DFT results

According to LDA, ZrSe2 [Fm-3m] has an average band velocity magnitude at EF of 3.287 10⁵ m/s.
According to AM05, the Zr-Al compound Zr3Al [Pm-3m, No. 221] (remark: doubtful) has an average band velocity magnitude at EF of 3.409 10⁵ m/s.
According to LDA, 1T-PtSe2 [P-3m1] (remark: doubtful) has an average band velocity magnitude at EF of 4.011 10⁵ m/s.
According to LDA, TiNbN2 (titanium niobium nitride) [P4/mmm, No. 123] (under biaxial strain of +0.8% in the (110) plane) (remark: doubtful) has an average band velocity magnitude at EF of 7.619 10⁵ m/s.